First-principles data

Formula, Symmetry, Case, Functional, Remark, Result
HfO2, -, "(100) film, about 7 Å thick", GGA-PBEsol, -, IP 5.80 eV
Zr3TiN4, P4/mmm, "chlorine at the nitrogen position (next to 1 Ti and 5 Zr), sublattice concentration 1/16", r²SCAN, -, a 3.240 Å; length of lattice vector c 9.092 Å; average distance from the dopant site to its 6 nearest neighbors 2.502 Å; volumetric strain based on volume per atom 3.385 %
AgCoO2, R-3m, "neutral silver-site vacancy, 28-atom simulation cell", GGA-PBEsol, -, "avg. 1NN radial relaxation around the defect (+ outward, − inward) 0.045 Å; max. displacement of host atoms 0.045 Å"
WIrO4, Cmmm, -, PET-MAD-S 1.6 (machine-learned potential), without LO-TO splitting, highest phonon wavenumber at q = 0 (without LO–TO splitting) 730 cm^-1
(100) In5Sb4Bi surface, Imm2, 9.3 Å thick film, GGA-PBEsol, -, specific surface energy 0.41 J m⁻²
Mg3ZnO4, R-3m, "hydrogen at the oxygen position (next to 3 Mg and 3 Zn), sublattice concentration 1/16", GGA-PBEsol, doubtful, net μ_spin per cell 0.244 μB; max. atomic spin moment m_s 0.013 μB
(101) Ca4SiGe surface, P4/mmm, 12.3 Å thick film, PBE0@PBE, -, calculated lowest direct band-gap energy E_dir 1.917 eV
(100) Ni3Sn surface, Pmmn, 6.3 Å thick film, GGA-PBE, doubtful, average DOS within approximately ±0.2 eV of the Fermi level 1.179 states/eV per atom
CaSeO4, I41/a, "neutral selenium-site vacancy, pure-element reservoirs, 24-atom supercell", DFT-LDA, doubtful: it includes the strain energy of another functional's geometry, ΔE_f 4.52 eV
SnSiSTe3, -, free-standing 2D crystal, GGA-PBE, doubtful, workfunction 4.95 eV
(100) TiBrCl surface, P4/nmm, 4.6 Å thick film, HSE, -, calculated band-gap energy 2.58 eV
Sn4S5Se3, P3m1, "free-standing 2D crystal, layer number N = 1", DFT-LDA, doubtful, electron affinity (EA) 5.49 eV
(0001) hexagonal-diamond Ge surface, P63/mmc, "hydrogen-terminated film, 6.7 Å thick", HSE, -, calculated lowest direct band-gap energy E_dir 1.086 eV
brucite-type CdH2O2, -, "free-standing 2D crystal, 4L", rev-vdW-DF2, -, electron affinity (EA) 2.73 eV
CsRbCd2Br6, Fm-3m, -, DFT-LDA, -, electron effective mass 0.13 m0
matlockite-type BaFCl, P4/nmm, -, GGA-PBE, -, electron effective mass 0.58 m0